First-principles data

Calculations on acetone adsorbed on pristine Cu(111) (0.88 nm² cell) with r²SCAN+rVV10 yield a minimum O(molecule)–Cu(surface) distance of 2.12 Å and an adsorbate net charge from Bader analysis of -0.02 e.